According to rSCAN, ScGaAlN3 (Imm2) (+2% biaxial strain in the (001) plane, other dimensions held) has a theoretical smallest valence-to-conduction band gap at the same k-point of 2.378 eV. At the optB88-vdW level, monoclinic GeSi2N4 (No. 11) shows a theoretical smallest valence-to-conduction band gap at the same k-point of 3.656 eV. At the GFN1-xTB (tight binding) level, W3MoSe8 (Imm2) (-1% biaxial strain in the (001) plane) shows a theoretical smallest valence-to-conduction band gap at the same k-point of 1.429 eV. At the PBE0@PBE level, tetragonal HfZrSi2O8 (No. 119) (biaxially strained by +3% in the (001) plane, cell otherwise fixed) shows a theoretical smallest valence-to-conduction band gap at the same k-point of 7.862 eV. According to r2SCAN+SOC, cubic hafnium silicate (No. 216) (-3.6% [111] uniaxial strain, lateral dimensions fixed) has a theoretical smallest valence-to-conduction band gap at the same k-point of 5.337 eV. According to DFT-r2SCAN, orthorhombic GaAlS3 (No. 31) has a theoretical smallest valence-to-conduction band gap at the same k-point of 1.988 eV. According to DFT-HSE06, HfSnS4 (Pc) has a theoretical smallest valence-to-conduction band gap at the same k-point of 1.192 eV. According to HSE06@PBE, Ba2GaTaO6 (P4/mmm) (+2.4% biaxial strain in the (100) plane, other dimensions held) has a theoretical smallest valence-to-conduction band gap at the same k-point of 3.650 eV. According to GFN1-xTB (tight binding), monoclinic ordered WS1.25Se0.75 (No. 8) (Cm configuration, 25% heteroatomic pairs) has a theoretical smallest valence-to-conduction band gap at the same k-point of 1.807 eV. According to HSE06@PBE, rhombohedral zinc silicon nitride (No. 166) has a theoretical smallest valence-to-conduction band gap at the same k-point of 4.270 eV. At the r2SCANh level, orthorhombic MgGeSb2 (No. 33) ((001) biaxial strain, ε = +0.5%) shows a theoretical smallest valence-to-conduction band gap at the same k-point of 1.234 eV. According to B3PW91, ReO3-type tungsten trioxide has a theoretical smallest valence-to-conduction band gap at the same k-point of 3.158 eV. In experiments on WO3 (P21/c), the smallest direct gap is 3.5 eV (direct optical gap, photoelectrochemical). According to DFT-PBEsol, monoclinic ordered Sc0.25In0.75N (No. 8) ((001) biaxial strain, ε = +2.4%) has a theoretical smallest valence-to-conduction band gap at the same k-point of 0.618 eV. At the WC level, rhombohedral Cu2Cd3P10 (No. 160) (+1% [1-100] uniaxial strain, lateral dimensions fixed) shows a theoretical smallest valence-to-conduction band gap at the same k-point of 0.994 eV. At the PBE+D3(BJ) level, CuPt-ordered Ga0.5Al0.5As (No. 160) shows a theoretical smallest valence-to-conduction band gap at the same k-point of 0.840 eV. At the r2SCAN+rVV10 level, monoclinic AlB2N3 (No. 8) (at 6 GPa) shows a theoretical smallest valence-to-conduction band gap at the same k-point of 4.021 eV.